First-principles data

NpRh2Ge2 in I4/mmm, tetragonal by GGA-PBEsol → unit cell dimension a 4.048 Å, lattice parameter c 10.43 Å, mass density 11.43 g/cm3, mean nearest-neighbour (NN) spacing 2.573 Å
CaMg2La in Fm-3m by v2-sregTM → density of states within about 0.2 eV of the Fermi energy 0.934 states/eV per atom, ⟨v_F⟩ 3.519 10⁵ m/s
CaMgSi2P4 in I-4, tetragonal by WC (remark: doubtful: it includes the strain energy of another functional's geometry) → formation energy from the elements -0.52 eV per atom
LuFeSi in P-62m, hexagonal by r²SCAN (remark: doubtful) → lowest ω_opt(Γ) (< 0 if imaginary) 100.3 1/cm